[PBEsol+DMFT] Ba2LaRuO6 (space group R-3), +3% uniaxial strain along [0001]: largest lasting moment of a d shell in the paramagnet = 2.394 μB, largest instantaneous moment of a d shell = 2.707 μB
[PBEsol+DMFT] monoclinic Hf2S5Se3V2 (space group Pm, No. 6): largest lasting moment of a d shell in the paramagnet = 1.016 μB, largest instantaneous moment of a d shell = 1.970 μB, mass enhancement of the quasiparticles = 1.790
[PBEsol+DMFT] orthorhombic CuF4Sr (space group Cmcm, No. 63): largest lasting moment of a d shell in the paramagnet = 0.956 μB, largest instantaneous moment of a d shell = 0.979 μB
[PBEsol+DMFT] triclinic As2F2FeO8V (space group P-1, No. 2): largest lasting moment of a d shell in the paramagnet = 4.651 μB, largest instantaneous moment of a d shell = 4.686 μB
[PBEsol+DMFT] monoclinic NbS6VW (space group Cm, No. 8): largest lasting moment of a d shell in the paramagnet = 0.378 μB, largest instantaneous moment of a d shell = 1.803 μB, mass enhancement of the quasiparticles = 1.252
[PBEsol+DMFT] tetragonal Al2IrMn2PtRh2 (space group I-4, No. 82): largest lasting moment of a d shell in the paramagnet = 3.903 μB, largest instantaneous moment of a d shell = 4.015 μB
[PBEsol+DMFT] monoclinic Al5Cu4In3Ru2 (space group C2, No. 5): largest lasting moment of a d shell in the paramagnet = 0.075 μB, largest instantaneous moment of a d shell = 1.359 μB, mass enhancement of the quasiparticles = 1.063
[PBEsol+DMFT] hexagonal Co3Fe (space group P-6m2, No. 187): largest lasting moment of a d shell in the paramagnet = 1.272 μB, largest instantaneous moment of a d shell = 2.179 μB, mass enhancement of the quasiparticles = 2.128
[PBEsol+DMFT] monoclinic Co2NiRu (space group Cm, No. 8), at 4 GPa: largest lasting moment of a d shell in the paramagnet = 0.564 μB, largest instantaneous moment of a d shell = 1.574 μB, mass enhancement of the quasiparticles = 1.797
[PBEsol+DMFT] tetragonal Ag5BrCo2S4 (space group I4mm, No. 107), on the lattice of Na5Co2S4Br: largest lasting moment of a d shell in the paramagnet = 2.760 μB, largest instantaneous moment of a d shell = 2.813 μB
[PBEsol+DMFT] rhombohedral Ag2Mn2NiO6 (space group R3, No. 146): largest lasting moment of a d shell in the paramagnet = 2.952 μB, largest instantaneous moment of a d shell = 3.134 μB
[PBEsol+DMFT] monoclinic S3Se5V3Zr (space group Cm, No. 8): largest lasting moment of a d shell in the paramagnet = 0.923 μB, largest instantaneous moment of a d shell = 1.984 μB, mass enhancement of the quasiparticles = 1.769
[PBEsol+DMFT] Co3Ru (space group P-6m2): largest lasting moment of a d shell in the paramagnet = 0.734 μB, largest instantaneous moment of a d shell = 1.615 μB, mass enhancement of the quasiparticles = 1.919
[PBEsol+DMFT] trigonal S7SeSn3V (space group P3m1, No. 156): largest lasting moment of a d shell in the paramagnet = 1.543 μB, largest instantaneous moment of a d shell = 2.211 μB, mass enhancement of the quasiparticles = 2.509
[PBEsol+DMFT] hexagonal B6CrNb2 (space group P6/mmm, No. 191), on the lattice of V2CrB6: largest lasting moment of a d shell in the paramagnet = 0.717 μB, largest instantaneous moment of a d shell = 1.995 μB, mass enhancement of the quasiparticles = 1.690
[PBEsol+DMFT] hexagonal CrFe3Nb2 (space group P6_3/mmc, No. 194), -1.2% uniaxial strain along [0001]: largest lasting moment of a d shell in the paramagnet = 0.444 μB, largest instantaneous moment of a d shell = 2.004 μB, mass enhancement of the quasiparticles = 1.439
[PBEsol+DMFT] monoclinic Se8Ti4V (space group C2/m, No. 12): largest lasting moment of a d shell in the paramagnet = 2.284 μB, largest instantaneous moment of a d shell = 2.639 μB
[PBEsol+DMFT] orthorhombic FeLaO3 (space group Imma, No. 74): largest lasting moment of a d shell in the paramagnet = 4.639 μB, largest instantaneous moment of a d shell = 4.671 μB
[PBEsol+DMFT] MnRu2Li (space group R-3m), at 9 GPa: largest lasting moment of a d shell in the paramagnet = 1.179 μB, largest instantaneous moment of a d shell = 2.302 μB, mass enhancement of the quasiparticles = 1.927
[PBEsol+DMFT] rhombohedral C4Nb2TaW (space group R3m, No. 160), R3m order with 20% unlike pairs: largest lasting moment of a d shell in the paramagnet = 0.086 μB, largest instantaneous moment of a d shell = 1.658 μB, mass enhancement of the quasiparticles = 1.030
[PBEsol+DMFT] Ba2IrRhNb2F2 (space group P-4m2): largest lasting moment of a d shell in the paramagnet = 0.552 μB, largest instantaneous moment of a d shell = 1.815 μB, mass enhancement of the quasiparticles = 1.478
[PBEsol+DMFT] CrPd2Cu6 (space group C2/m): largest lasting moment of a d shell in the paramagnet = 4.063 μB, largest instantaneous moment of a d shell = 4.185 μB
[PBEsol+DMFT] tetragonal Cr2Rh3 (space group I4/mmm, No. 139), +6.75% shear strain between [110] and [001]: largest lasting moment of a d shell in the paramagnet = 0.628 μB, largest instantaneous moment of a d shell = 2.205 μB, mass enhancement of the quasiparticles = 1.481
[PBEsol+DMFT] orthorhombic AlCo2Cu2Ir (space group Imm2, No. 44), at 3 GPa: largest lasting moment of a d shell in the paramagnet = 0.880 μB, largest instantaneous moment of a d shell = 1.585 μB, mass enhancement of the quasiparticles = 2.370
[PBEsol+DMFT] trigonal Co3Mn2Zn (space group P-3m1, No. 164): largest lasting moment of a d shell in the paramagnet = 3.075 μB, largest instantaneous moment of a d shell = 3.325 μB
[PBEsol+DMFT] Co4NiVS8 (space group R3m): largest lasting moment of a d shell in the paramagnet = 0.973 μB, largest instantaneous moment of a d shell = 1.772 μB, mass enhancement of the quasiparticles = 1.831
[PBEsol+DMFT] ZrMnRhGe (space group F-43m): largest lasting moment of a d shell in the paramagnet = 0.417 μB, largest instantaneous moment of a d shell = 1.910 μB
[PBEsol+DMFT] tetragonal Co3In2 (space group P4/mmm, No. 123): largest lasting moment of a d shell in the paramagnet = 1.688 μB, largest instantaneous moment of a d shell = 1.913 μB
[PBEsol+DMFT] monoclinic AuCu2GaS4 (space group C2, No. 5): largest lasting moment of a d shell in the paramagnet = 0.021 μB, largest instantaneous moment of a d shell = 0.428 μB, mass enhancement of the quasiparticles = 1.007
[PBEsol+DMFT] tetragonal FeIr4Mg3 (space group P4/mmm, No. 123): largest lasting moment of a d shell in the paramagnet = 2.602 μB, largest instantaneous moment of a d shell = 2.835 μB
[PBEsol+DMFT] T′-CuLa2O4: largest lasting moment of a d shell in the paramagnet = 0.166 μB, largest instantaneous moment of a d shell = 0.741 μB, mass enhancement of the quasiparticles = 1.536
[PBEsol+DMFT] tetragonal CoFe4Ga5 (space group P4/mmm, No. 123), +2% biaxial strain in the (001) plane: largest lasting moment of a d shell in the paramagnet = 0.775 μB, largest instantaneous moment of a d shell = 1.847 μB, mass enhancement of the quasiparticles = 1.855